formula, system, theory, remark, quadrupole coupling C_Q of ¹¹⁵In [MHz]
amorphous InGaZnO4, "In atom (bonded to 7 O; to 6 O without the defect; 2.57 Å from the defect) at interstitial H (charge -1; as a hydroxyl; nearest metals In at 2.6 Å, Zn at 2.6 Å, Ga at 2.7 Å, In at 2.7 Å and In at 2.7 Å)", LAK on r2SCAN geometries, "such values missed their lab check, which had only other elements; a learned potential made the glass; metals trap two of the electrons, and in HSE06 such forms are almost never as stable as charge +1", -286